DFT results

- monoclinic Sb2STeSe in P2/m, No. 10: rVV10 isotropic shear modulus μ (Hill approximation) 21.18 GPa, isotropic Young's modulus in the Voigt–Reuss–Hill (VRH) scheme 53.41 GPa, ω_max(Γ) of the simulation cell 194.2 cm^-1, energy of mixing ΔE_mix (reference states: Sb2STe2 and Sb2SSe2, both in space group R-3m) 2.403 meV/atom, Poisson's ratio (Hill) 0.261
- tetragonal In2GaP3 in I-4m2, No. 119, (001) biaxial strain, ε = -2.25%: DFT (PBEsol) lowest optical phonon frequency at Γ (imaginary shown as negative) 59.04 cm^-1, lattice thermal conductivity at 300 K, averaged over x, y and z 36.73 W/(m·K), κ_lat ⊥ c at 300 K 39.93 W/(m·K), direction-averaged lattice contribution to the thermal conductivity at 300 K with every element isotopically pure 37.58 W/(m·K)
- monoclinic strontium orthosilicate in P2_1/m, No. 11: r2SCAN+rVV10 CBM effective mass 0.46 m0
- SrGeV2O8 in P-3: DFT (r2SCAN) atomic volume 13.5 Å^3/atom